CrSe2 (P-3m1): calculated and measured properties

Lattice constant c. Measurements give 5.915 Å (octahedral coordination). Calculations give 5.633 Å with rev-vdW-DF2, 5.655 Å with r2SCAN+rVV10 and 5.719 Å with rVV10.

Lattice constant a. Measurements give 3.399 Å (octahedral coordination). Calculations give 3.517 Å with r2SCAN+rVV10, 3.555 Å with rVV10 and 3.486 Å with rev-vdW-DF2.